We ran DFT-r2SCAN on Ir₂AuB₂ (space group I4/mmm, No. 139) and found that its iridium 5d occupation number per atom is 7.8, its normalized first moment of the occupied Ir 5d projected density of states about E_F is -3.64 eV, its gold 5d occupation number per atom is 9.7, its normalized first moment of the occupied Au 5d projected density of states about E_F is -4.35 eV, its boron 2p occupation number per atom is 2.3 and its normalized first moment of the occupied B 2p projected density of states about E_F is -5.90 eV. We ran DFT-r2SCAN on Sr₂Pd₃ (space group Cmce, No. 64) and found that its palladium 4d occupation number per atom is 9.6 and its normalized first moment of the occupied Pd 4d projected density of states about E_F is -2.66 eV. We ran DFT-r2SCAN on SnTe3O8 (space group Ia-3) and found that its tin 5s occupation number per atom is 0.6, its normalized first moment of the occupied Sn 5s projected density of states about the VBM is -6.87 eV, its tin 5p occupation number per atom is 0.9, its normalized first moment of the occupied Sn 5p projected density of states about the VBM is -4.29 eV, its tellurium 5s occupation number per atom is 1.4 and its normalized first moment of the occupied Te 5s projected density of states about the VBM is -7.83 eV. We ran r²SCAN+rVV10 on CeCu₂Se₃ (space group P2₁/m, No. 11) and found that its cerium 5d occupation number per atom is 2.3, its cerium 4f occupation number per atom is 1.1, its normalized first moment of the occupied Ce 4f projected density of states about the VBM is -1.22 eV, its copper 3d occupation number per atom is 9.7, its normalized first moment of the occupied Cu 3d projected density of states about the VBM is -2.54 eV and its selenium 4p occupation number per atom is 4.6. When Sc₂PdAg (space group P4/mmm, No. 123) is calculated with DFT-r2SCAN, the scandium 3d occupation number per atom is 1.8, the normalized first moment of the occupied Sc 3d projected density of states about E_F is -2.05 eV, the palladium 4d occupation number per atom is 9.3, the normalized first moment of the occupied Pd 4d projected density of states about E_F is -3.71 eV, the silver 4d occupation number per atom is 9.7 and the normalized first moment of the occupied Ag 4d projected density of states about E_F is -5.34 eV. When ZrCrSi (space group I4/mmm, No. 139) is calculated with DFT-r2SCAN, the zirconium 4d occupation number per atom is 3.2, the normalized first moment of the occupied Zr 4d projected density of states about E_F is -2.04 eV, the chromium 3d occupation number per atom is 5.0, the normalized first moment of the occupied Cr 3d projected density of states about E_F is -2.28 eV, the silicon 3p occupation number per atom is 3.1 and the normalized first moment of the occupied Si 3p projected density of states about E_F is -3.07 eV. When Co₃Nb(PO₄)₄ (space group Pm, No. 6) is calculated with r²SCAN+U, the cobalt 3d occupation number per atom is 7.0, the normalized first moment of the occupied Co 3d projected density of states about the VBM is -3.65 eV, the niobium 4d occupation number per atom is 2.5, the normalized first moment of the occupied Nb 4d projected density of states about the VBM is -6.09 eV, the phosphorus 3p occupation number per atom is 1.0 and the normalized first moment of the occupied P 3p projected density of states about the VBM is -6.24 eV. We ran DFT-r2SCAN on ZrTiRh₄Zn₂ (space group P4/mmm, No. 123) and found that its zinc 3d occupation number per atom is 10 and its normalized first moment of the occupied Zn 3d projected density of states about E_F is -7.29 eV. We ran DFT-r2SCAN on Rb2AcReN4 (space group Pmn21) and found that its rhenium 5d occupation number per atom is 4.3, its normalized first moment of the occupied Re 5d projected density of states about the VBM is -3.95 eV, its nitrogen 2p occupation number per atom is 4.1 and its normalized first moment of the occupied N 2p projected density of states about the VBM is -2.00 eV. When C₁₄H₁₈Ag₂Br₄N₂ (space group P2₁/c, No. 14) is calculated with r²SCAN+rVV10, the silver 4d occupation number per atom is 9.9, the normalized first moment of the occupied Ag 4d projected density of states about the VBM is -1.94 eV, the carbon 2p occupation number per atom is 2.7, the normalized first moment of the occupied C 2p projected density of states about the VBM is -5.77 eV, the nitrogen 2p occupation number per atom is 2.5 and the normalized first moment of the occupied N 2p projected density of states about the VBM is -6.55 eV. We ran r²SCAN+U on Cu₂FeIrO₄ (space group P3̄m1, No. 164) and found that its oxygen 2p occupation number per atom is 5.1 and its normalized first moment of the occupied O 2p projected density of states about the VBM is -5.51 eV. When HfPt2Al3 (space group Pmc21) is calculated with DFT-r2SCAN, the hafnium 5d occupation number per atom is 2.9, the normalized first moment of the occupied Hf 5d projected density of states about E_F is -3.00 eV, the platinum 5d occupation number per atom is 9.0, the normalized first moment of the occupied Pt 5d projected density of states about E_F is -4.49 eV, the aluminum 3p occupation number per atom is 2.2 and the normalized first moment of the occupied Al 3p projected density of states about E_F is -4.02 eV.